Computed values

With r2SCAN molecular dynamics, we obtain for one impact of a neutral 50 eV Ar atom on β polymorph of Si3N4 with 6.0 OH and 6.0 NH per nm² on its (0001) facet (incident along the normal, on a line that passes 1.51 Å from H 1.1 Å above the top and 0.44 Å from H 0.5 Å above the top, slab at 0 K) (remark: one trajectory, not a mean) a greatest recoil energy of any of the slab's N atoms of 16.86 eV, a greatest recoil energy of any of the slab's H atoms of 4.56 eV and a greatest recoil energy of any of the slab's O atoms of 1.17 eV.